compound & symmetry & case & theory & remark & result \\
\hline
Li$_{2}$MgSnS$_{4}$ & No. 82 & - & GGA-PBEsol & - & theoretical electronic band gap 2.44 eV \\
CsRbWO4 & I-4 & on the lattice of CsRbOsO4 & SCAN+rVV10 & - & effective mass of electrons 0.65 m₀ \\
RuCuCo$_{2}$Al$_{4}$ & No. 139 & - & PET-OMat-S (machine-learned potential) & - & cell volume per atom 12.5 Å³ per atom \\
Sr$_{2}$FeZnO$_{6}$ & No. 225 & - & CHGNet 0.3.0 (machine-learned potential) & - & lowest zone-centre optic mode frequency (negative when imaginary) -116.6 1/cm \\
CoCuAl6 & P-6m2 & - & LAK & doubtful: it includes the strain energy of another functional's geometry & formation enthalpy -0.08 eV per atom \\
Ru7Co & Fm-3m & -1.6% biaxial strain in the (001) plane & HSE12 & - & DOS near E$_{F}$ (about ±0.2 eV) 0.706 states/eV per atom; E(ε) − E(0) 13.26 meV per atom; half-trace of the in-plane stress tensor (compression negative) -10.72 GPa \\
Hf$_{2}$Si & No. 140 & uniaxially strained by -1.5% along [100] & WC & - & DOS near E$_{F}$ (about ±0.2 eV) 0.419 states/eV per atom \\
Nb$_{2}$V$_{2}$Pt & No. 6 & ordering with Pm symmetry, 52% of pairs unlike & revTPSS & doubtful: it includes the strain energy of another functional's geometry & formation enthalpy -0.19 eV per atom \\